First-principles data

## CuTaF6 (copper tantalum fluoride) (P42/mcm)
r2SCAN+rVV10 results
shear elastic modulus: 13 GPa
tensile modulus: 36 GPa

## Sc2Fe3Ir intermetallic (R-3m)
r²SCAN results
shear elastic modulus: 79 GPa
tensile modulus: 200 GPa

## FeCo4Al3 (P4/mmm)
r²SCAN results
shear elastic modulus: 127 GPa
tensile modulus: 313 GPa

## Bi2GeTe4 (R-3m)
r2SCAN+rVV10 results
shear elastic modulus: 22 GPa
tensile modulus: 54 GPa

## Cu6CrO8 (Fm-3m)
r2SCAN+U+rVV10 results
shear elastic modulus: 46 GPa
tensile modulus: 127 GPa

## YAu intermetallic (Cmcm)
r²SCAN results
shear elastic modulus: 17.7 GPa
tensile modulus: 49.9 GPa

## Ge2TeS (P21/m)
r2SCAN+rVV10 results
shear elastic modulus: 16 GPa
tensile modulus: 40 GPa

## BaTe3 (barium telluride) (P-421m)
r2SCAN+rVV10 results
shear elastic modulus: 20 GPa
tensile modulus: 49 GPa

## Zr5Ga2C3 (zirconium gallium carbide) (R-3m)
r²SCAN results
shear elastic modulus: 105 GPa
tensile modulus: 253 GPa

## Cr3P (chromium phosphide) (I-4)
PBEsol results
shear elastic modulus: 119 GPa
tensile modulus: 309 GPa

## Hg3In2S6 (R3)
r2SCAN+rVV10 results
shear elastic modulus: 13 GPa
tensile modulus: 35 GPa

## Li4TiS4 (lithium titanium sulfide) (I-42m)
r²SCAN results
shear elastic modulus: 15 GPa
tensile modulus: 38 GPa

## InGaAlSb3 (indium gallium aluminum antimonide) (Imm2)
r2SCAN+rVV10 results
shear elastic modulus: 29 GPa
tensile modulus: 73 GPa

## NaCl-type ThP
PBEsol results
shear elastic modulus: 57 GPa
tensile modulus: 147 GPa

## stibioclaudetite (SbAsO3)
r2SCAN+rVV10 results
shear elastic modulus: 19 GPa
tensile modulus: 45 GPa

## Y3VO6 (yttrium vanadium oxide) (R-3)
r2SCAN+U results
shear elastic modulus: 26 GPa
tensile modulus: 73 GPa

## G-phase Zr6Co7Al16
r²SCAN results
shear elastic modulus: 101 GPa
tensile modulus: 244 GPa

## SrPdIn3 intermetallic (I4mm)
r²SCAN results
shear elastic modulus: 19 GPa
tensile modulus: 52 GPa

## rock-salt ThC (Fm-3m)
r²SCAN results
shear elastic modulus: 78 GPa
tensile modulus: 198 GPa

## eta-W3Co3N
r²SCAN results
shear elastic modulus: 123 GPa
tensile modulus: 324 GPa

## CaV2O6 (calcium vanadium oxide) (C2/m)
r²SCAN results
shear elastic modulus: 43 GPa
tensile modulus: 104 GPa

## LiSnSe2 (Cm)
r2SCAN+rVV10 results
shear elastic modulus: 12 GPa
tensile modulus: 32 GPa

## Th3TlC2 (thorium thallium carbide) (P63/mmc)
PBEsol results
shear elastic modulus: 32 GPa
tensile modulus: 86 GPa

## MgAuSb (magnesium gold antimonide) (F-43m)
r²SCAN results
shear elastic modulus: 28 GPa
tensile modulus: 76 GPa